First-principles data

As2Ga3InSb2 in P3m1, (11-20) slab, 4.3 Å slab by PET-MAD-S 1.6 (machine-learned potential) => E_surf 0.4 J m-2
LiAlF4, (110) film, about 9 Å thick, with Br for the outermost F by GGA-PBE => ionisation energy 7.3 eV
Al2AsP in R3m, (11-20) slab, 7.9 Å slab by PBE0@PBE => ionisation energy 6.3 eV
CoFe2 in Fmmm, (010) slab, 4.0 Å slab by GGA-PBE (remark: doubtful: it includes the strain energy of another functional's geometry) => E_surf 2.4 J m-2
AlNZr2 in P63/mmc, (10-10) slab, 14.1 Å slab by r²SCAN => WF 3.8 eV
Cs2PbSnBr5Cl in Amm2 by GGA-PBE => volume per atom 42 Å³/atom
CsCl-type CoSi, Pt on the Co site, 1 out of 16 by SevenNet-l3i5 (machine-learned potential) => substitution energy E_sub 1.4 eV
Co2Si in Pnma, (100) slab, 9.8 Å slab by GGA-PBE => WF 4.4 eV
TaNbO5 in Pmn21, (100) surface, 7.7 Å film by PET-OMAD-S (machine-learned potential) => E_surf 0.7 J m-2
Ir3Pt in Pm-3m by GGA-PBEsol => volume per atom 14 Å³/atom
CoNiSi6Ti in P3m1 by GGA-PBE => heat of formation -0.4 eV/atom
Ag2Au3In5 in Pm by PET-MAD-S 1.6 (machine-learned potential) (remark: doubtful: the cell and its end members may not have kept one structure) => AgIn–AuIn mixing energy (Pm endmembers as reference) -23.13 meV/atom
Ge6Si5Sn in Pmm2 by GFN1-xTB (tight binding) => theoretical largest energy gap near the Fermi level 0.286 eV, theoretical energy gap between occupied and unoccupied states 0.286 eV
CdI2-type Br2Mg, nanosheet, thickness of 4 layers by PBE+D3(BJ) => energy of cleavage 0.2 J m-2
AlAs3BIn in Imm2, (100) slab, 9.6 Å slab by PET-OMat-S (machine-learned potential) => E_surf 0.5 J m-2
FeCoNi in P2/m, (001) surface, 12.2 Å film by GGA-PBE => E_surf 2.3 J m-2
C4Si3W in P-43m by GGA-PBE => volume per atom 12 Å³/atom
L12 NbCo3 in Pm-3m by vdW-DF-cx => density of states N(E) averaged over approximately E_F ± 0.2 eV 1.008 states/eV per atom, mean magnitude of the group velocity on the Fermi surface 2.660 10⁵ m/s
BaBiClO2 in Cmcm, (100) slab, 8.7 Å slab by r²SCANh => ionisation energy 5.2 eV
IrRhAl2 in P4/mmm, (110) surface, 6.3 Å film by GGA-PBEsol => density of states N(E) averaged over approximately E_F ± 0.2 eV 0.466 states/eV per atom
Li2NbO6Ta in R3 by GGA-PBEsol => B_0 89 GPa
Fe3Co in Pmma, (100) surface, 7.9 Å film by LDA => net magnetization 2.3 Bohr magnetons per atom
AlO4P in P21, (001) slab, 9.0 Å slab by GGA-PBEsol => ionisation energy 7.9 eV
Cd2HgMg2S5 in R3m by GGA-PBEsol (remark: without LO-TO splitting) => top zone-centre optical mode 367 1/cm
V2O5 in Pmmn, (010) surface, 11.6 Å film by LDA => ionisation energy 6.5 eV
C49 HfSi2 by optB88-vdW => density of states N(E) averaged over approximately E_F ± 0.4 eV 0.261 states/eV per atom
Al2Cu2Ni3Rh in Fmm2 by PET-OMat-S (machine-learned potential) => speed of sound (shear waves, polycrystal) 2.751 km/s, Debye temperature (elastic) 399.7 K
Sn4P3 in R-3m, (10-11) surface, 6.9 Å film by PBE+D3 (remark: doubtful) => density of states N(E) averaged over approximately E_F ± 0.2 eV 0.327 states/eV per atom
GePt2Si in Pmn21, (100) slab, 5.5 Å slab by GGA-PBE => E_surf 1.2 J m-2
rock-salt AgCl in Fm-3m, (001) surface, 16.8 Å film by MACE-MPA-0 (machine-learned potential) => E_surf 0.1 J m-2
Ag2CuAl3 in P3m1 by GGA-PBE => lattice constant a 2.920 angstrom, lattice parameter c 13.02 angstrom
fluorite-type CoSi2 in Fm-3m, Ge substituting for Si, 12.5% Ge by GGA-PBEsol (remark: doubtful: the k-mesh, or the interpolation on it, may be too coarse) => density of states N(E) averaged over approximately E_F ± 0.4 eV 0.339 states/eV per atom